Calculations on Nb on Hf's site next to a vacancy of O in monoclinic HfO2 (P21/c) (on the O site with 3 Hf neighbours at a mean 2.08 Å, net spin 0 μB at charge +3 and 1 μB at charge +2) with HISS (remark: the pair isn't bound at some charges; such values missed their lab check) yield a vertical PL energy, conduction band electron captured by the defect at q = +3 of 1.86 eV and a vertical electron photoionization energy of the defect in charge state +2 of 4.19 eV.